With DFT-HSE06, we obtain for Al vacancy in Y4Al2O9 (P21/c) (site 4e at 0.22 0.18 0.63) (remark: further charges may be stable) an E(3+/+) - E_VBM of 1.20 eV, an E_CBM - E(3+/+) of 4.83 eV, an E(+/0) - E_VBM of 2.02 eV, a donor ionization energy (+/0) of 4.02 eV, an E(0/3-) - E_VBM of 2.51 eV and an E_CBM - E(0/3-) of 3.52 eV.
With DFT-HSE06, we obtain for lithium on the strontium site (LiSr) in SrMgSi (Pnma) an acceptor ionization energy (0/-) of 0.00 eV and an E_CBM - E(0/-) of 0.35 eV.
With r²SCAN with HSE06 band edges, we obtain for a cobalt antisite on the yttrium site (CoY) in YCo3O6 (C2/m) (remark: further charges may be stable) an E(-/2-) - E_VBM of 3.72 eV and an E_CBM - E(-/2-) of 0.45 eV.
Calculations on Ag vacancy in Ag2Cd3P10 (R3m) (site 3a at 0 0 0) with r²SCAN with HSE06 band edges (remark: further charges may be stable) yield an E(+/-) - E_VBM of 0.36 eV and an E_CBM - E(+/-) of 1.16 eV.